Simulation summary

According to rev-vdW-DF2, the reaction SiH3SiH2* → SiH3* + SiH2* on Ni-terminated δ-Ni2Si(100) (axes b < a < c) precovered with 13.4 Si per nm² (surface cell area 1.05 nm²) (remark: this method missed its lab check on clean surfaces' barriers; the surface itself rearranges) has an Ea from the adsorbed reactant of 1.44 eV and a reverse reaction barrier with respect to separately adsorbed products of 1.82 eV.
According to optB88-vdW//rev-vdW-DF2, the elementary step c-(CH2CHCHCHCHCH)* → C6H6* + H* over Pt(111) (remark: the same calculation in rev-vdW-DF2 missed its lab check) has an Ea from the adsorbed reactant of 0.81 eV.
According to rev-vdW-DF2, the decomposition of surface-bound CH3OH to surface-bound CH2OH and H on Ru(0001) with 11.8 coadsorbed O atoms per nm² (surface cell area 1.02 nm²) (remark: this method missed its lab check on clean surfaces' barriers; the barrier may be too high, as the path starts above the reactants' lowest state) has an Ea from the adsorbed reactant of 1.26 eV, a reverse reaction barrier with respect to separately adsorbed products of 0.60 eV, an apparent activation energy relative to the gas-phase reactant of 0.53 eV and a transition-state energy relative to that on the clean surface, both referenced to the gas phase of 0.64 eV.
According to r²SCAN+rVV10//rev-vdW-DF2, the reaction CH3OH* → CH3O* + H* on Mo(110) precovered with 5.3 Cl per nm² (1.12 nm² cell) (remark: the same calculation in rev-vdW-DF2 missed its lab check on clean surfaces' barriers; the layer rearranges into a higher form than its reference, and a lower one may exist) has an Ea from the adsorbed reactant of 0.49 eV, a reverse reaction barrier with respect to separately adsorbed products of 1.87 eV and a transition-state energy relative to that on the clean surface, both referenced to the gas phase of 0.42 eV.
According to r²SCAN+rVV10//rev-vdW-DF2, the reaction Ir(MeCp)(chd)* → Ir(MeCp)* + chd* on Ir(111) precovered with 3.7 NH per nm² (1.61 nm² cell, chd: 1,3-cyclohexadiene) (remark: the same calculation in rev-vdW-DF2 missed its lab check on clean surfaces' barriers; the layer has a lower arrangement that the search missed; the search may have missed a lower arrangement of the layer; the path may rise further; only an estimate, as no saddle converged) has an Ea from the adsorbed reactant of 1.02 eV and an apparent activation energy relative to the gas-phase reactant of -0.16 eV.
At the RPBE//rev-vdW-DF2 level, cyclo[CH(SiCl2)CHCHCHCH]* → cyclo[CH(SiCl)CHCHCHCH]* + Cl* over Si-terminated C49-TiSi2(021) in the a < c < b axis setting shows an Ea from the adsorbed reactant of 0.39 eV.
According to rev-vdW-DF2, the reaction cyclo[CCCHCHCH]* → CHCHCHCC* on Hf/N-terminated HfN(100) (remark: this method missed its lab check; the saddle has no imaginary mode on a rigid slab; the barrier may be too low, as DFT didn't follow the whole path) has an Ea from the adsorbed reactant of 1.23 eV.
According to r²SCAN+rVV10//rev-vdW-DF2, CH3CH(CH3)CH3* → CH3CH(CH2)CH3* + H* on the Al-terminated NiAl(100) surface (remark: the same calculation in rev-vdW-DF2 missed its lab check) has an Ea from the adsorbed reactant of 1.06 eV and an apparent activation energy relative to the gas-phase reactant of 0.67 eV.
According to RPBE//rev-vdW-DF2, the cleavage of SiH2Cl2* into SiHCl2* and H* on the (100) face of Co/Si-terminated CoSi predosed with 2.6 acac per square nanometre (1.56 nm² cell, acac: acetylacetonate) (remark: it may split as it lands; the reactant is unbound in this method, so this means little) has an Ea from the adsorbed reactant of 1.11 eV.
At the rev-vdW-DF2 level, H2* → 2 H* on aluminum/scandium-terminated Al3Sc(111) precovered with 8.6 CH3* per square nanometre (surface cell area 1.16 nm²) (remark: this method missed its lab check on clean surfaces' barriers) shows an Ea from the adsorbed reactant of 0.61 eV, a reverse reaction barrier with respect to separately adsorbed products of 1.14 eV and an apparent activation energy relative to the gas-phase reactant of 0.54 eV.
According to rev-vdW-DF2, the CH3CH2CH2CH* → CH3CH2CH2C* + H* step on the (001) face of Al/Cu-terminated η2-CuAl, indexed with b < c < a (remark: this method missed its lab check) has an Ea from the adsorbed reactant of 1.63 eV.
According to RPBE//rev-vdW-DF2, the reaction Me-amd* → CH3NC(CH3)NCH2* + H* on Sc/Si-terminated ScSi(010) (axes c < a < b) (Me-amd: N,N'-dimethylacetamidinate) has an Ea from the adsorbed reactant of 1.53 eV.
At the RPBE//rev-vdW-DF2 level, the reaction RhCl(CO)2* → RhCl(CO)* + CO* on Rh(211) precovered with 7.5 CO per nm² (1.07 nm² cell) (remark: the saddle has no imaginary mode on a rigid slab; the saddle is mainly another motion than the bond's breaking) shows an Ea from the adsorbed reactant of 0.17 eV and a transition-state energy relative to that on the clean surface, both referenced to the gas phase of 1.95 eV.
At the optB88-vdW//rev-vdW-DF2 level, SiH2I2(ads) → SiHI2(ads) + H(ads) on Mo3Si(110) (Si termination, Cl precoverage 8.9 nm⁻²) (surface cell area 1.35 nm²) (remark: the same calculation in rev-vdW-DF2 missed its lab check on clean surfaces' barriers; it may split as it lands; the barrier may be too high, as the path starts above the reactants' lowest state; the surface itself rearranges; the layer rearranges into a higher form than its reference, and a lower one may exist) shows an Ea from the adsorbed reactant of 2.73 eV.
According to RPBE//rev-vdW-DF2, CH2C(O)CHC* → CH2CCHC* + O* on the Al-terminated Ni2Al3(10-11) surface has an Ea from the adsorbed reactant of 1.37 eV.
According to rev-vdW-DF2, CF3C(O)CHC(CF)O* → CF2C(O)CHC(CF)O* + F* on Al/Cu-terminated θ-CuAl2(101) (remark: this method missed its lab check) has an Ea from the adsorbed reactant of 0.61 eV.